Calculated properties

Crystal & Case & Theory & Remark & Result \\
\hline
bare ruthenium(0001) & tricarbonyl(trimethylenemethane)ruthenium adsorbed on a full inhibitor layer of hexafluoroacetylacetone (enol) (bound by Hhfac → C5HO2F6* + ½ H2; 2.5 per nm²), slab cell with a surface area of 1.57 nm² & transition-state theory on optB88-vdW//r²SCAN+rVV10 & not checked against measurements; with estimated vibrations & decadic logarithm of the molecular desorption rate constant in s⁻¹ at 150 °C 11.9; decadic logarithm of the molecular desorption rate constant in s⁻¹ at 250 °C 13.0 \\
AlN(0001), with NH2 on three in four of the top Al atoms and NH3 on the rest, carrying the product of N-H* + Ru(EtCp)(NC4H4) → N-Ru(EtCp)* + pyrrole & H2 adsorbed, 1.00 nm² cell & transition-state theory on rev-vdW-DF2//r²SCAN+rVV10 & not checked against measurements; the polar slab has an unscreened field; the precursor's own reaction is doubtful & decadic logarithm of the molecular desorption rate constant in s⁻¹ at 150 °C 12.6; decadic logarithm of the molecular desorption rate constant in s⁻¹ at 250 °C 12.6; decadic logarithm of the molecular desorption rate constant in s⁻¹ at 350 °C 12.6; decadic logarithm of the molecular desorption rate constant in s⁻¹ at 450 °C 12.6 \\
methylated amorphous SiO2 (a model of SiOCH), with 2.8 Si-CH3 and 1.4 OH per nm² & dimethylamine adsorbed on a full inhibitor layer of (dimethylamino)trimethylsilane (bound by SiMe3(NMe2) + H* → SiC3H9* + C2H7N; 0.7 per nm²), 1.45 nm² cell & transition-state theory on HSE06-D3(BJ)//r²SCAN+rVV10 & r2SCAN+rVV10 missed its lab check on layers' densities and losses; one patch of a glass that a learned potential made; the slab may have a lower form & decadic logarithm of the molecular desorption rate constant in s⁻¹ at 150 °C 12.3; decadic logarithm of the molecular desorption rate constant in s⁻¹ at 250 °C 12.9 \\
amorphous Si$_{3}$N$_{4}$ with 4.3×10¹⁴ cm⁻² NH$_{2}$ and 4.3×10¹⁴ cm⁻² NH & MoO2Cl2 adsorbed on a full inhibitor layer of octylphosphonic acid (bound by OctPO3H2 + NH2* → PC8H18O3* + NH3; 4.3 per nm²), less one molecule per cell,, slab cell with a surface area of 1.16 nm² & transition-state theory on optB88-vdW//r²SCAN+rVV10 & not checked against measurements; one patch of a glass that a learned potential made; the reference layer relaxed to a lower form; the slab has a lower form; with estimated vibrations & decadic logarithm of the molecular desorption rate constant in s⁻¹ at 250 °C 11.5; decadic logarithm of the molecular desorption rate constant in s⁻¹ at 400 °C 12.6 \\
amorphous HfO$_{2}$ with 6.7×10¹⁴ OH/cm² & tetrakis(dimethylamido)hafnium adsorbed on a full inhibitor layer of benzotriazole (bound by benzotriazole + OH* → C6H4N3* + H2O; 4.2 per nm²), slab cell with a surface area of 1.19 nm² & transition-state theory on rev-vdW-DF2//r²SCAN+rVV10 & not checked against measurements; one patch of a glass that a learned potential made; with estimated vibrations & decadic logarithm of the molecular desorption rate constant in s⁻¹ at 150 °C 11.8 \\
bare tungsten(110) & H2 adsorbed on a full inhibitor layer of C6H6 (bound by C6H6 → C6H5* + ½ H2; 2.7 per nm²), slab cell with a surface area of 1.48 nm² & transition-state theory on rev-vdW-DF2//r²SCAN+rVV10 & r2SCAN+rVV10 missed its lab check on layers' densities and losses & decadic logarithm of the molecular desorption rate constant in s⁻¹ at 450 °C 13.1 \\
pristine (100) surface of TiN & Mo(CO)6 adsorbed on a full inhibitor layer of ethanol (bound by EtOH → C2H5O* + ½ H2; 6.7 per nm²), slab cell with a surface area of 1.78 nm² & transition-state theory on optB88-vdW//r²SCAN+rVV10 & not checked against measurements; its electronic state is in doubt; with estimated vibrations & decadic logarithm of the molecular desorption rate constant in s⁻¹ at 150 °C 12.5 \\
hydroxylated monoclinic ZrO$_{2}$(-111) with 4.5 bridging OH nm⁻² & HfCl4 adsorbed on a full inhibitor layer of acetylacetone (enol) (bound by Hacac + OH* → C5H7O2* + H2O; 3.0 per nm²), less one molecule per cell,, slab cell with a surface area of 1.33 nm² & transition-state theory on ωB97M-V//r²SCAN+rVV10 & not checked against measurements; the reference layer relaxed to a lower form; with estimated vibrations & decadic logarithm of the molecular desorption rate constant in s⁻¹ at 150 °C -7.8; decadic logarithm of the molecular desorption rate constant in s⁻¹ at 250 °C -2.7; decadic logarithm of the molecular desorption rate constant in s⁻¹ at 350 °C 0.8 \\